Calculated properties

wurtzite aluminium nitride (P6_3mc, #186), complex of yttrium replacing aluminum and zirconium replacing aluminum (Y_Al–Zr_Al), charge q = -1, electron spin 1, symmetry ≈ Cs; PBEsol on HSE06 geometries (remark: sensitive to the k-mesh); integrated spin density summed over all Al sites 0.35 electrons; integrated spin density summed over all N sites 0.49 electrons; integrated spin density summed over all Y sites 0.33 electrons; integrated spin density summed over all Zr sites 0.82 electrons
adsorbed CH3C(CH)CH2 splitting into adsorbed CH3CCH2 and CH on the η2-CuAl(001) slab (Al/Cu-terminated, axes b < c < a); rev-vdW-DF2 (remark: not checked against measurements); ΔEr (each adsorbed species calculated separately) 0.86 eV
non-crystalline In–Ga–Zn oxide with [In]:[Ga]:[Zn] = 5:1:6, O atom (bonded to 4 Zn; 3.42 Å from the defect) at interstitial H (charge -1; as a hydroxyl; nearest metals Zn at 2.6 Å, In at 2.7 Å, Ga at 2.8 Å, Zn at 2.8 Å and In at 2.8 Å); DFT (r2SCAN) (remark: not checked against measurements; a learned potential made the glass; it may ionize in a larger cell; metals trap two of the electrons, and in HSE06 such forms are almost never as stable as charge +1; without the cell's charged background, about 0.2 eV higher per unit of positive charge; with the core hole its sign may differ); initial-state O 1s core-level binding energy shift relative to the O average in the defect-free film 0.66 eV; initial-state O 1s core-level shift (CLS) from the same atom's binding energy in the pristine structure 0.09 eV
oxygen vacancy near the SiO2/Si(110) interface, 2.6 Å from interface 2 in a-SiO2, coordinated by 2 Si; DFT (r2SCAN) (remark: one site in one model; one charge is only metastable; the carrier is trapped on other atoms nearby; its rebonding leaves an atom further out short of a bond; the same calculation in HSE06 missed its lab check); (+1/0) charge transition level above the Si VBM -1.17 eV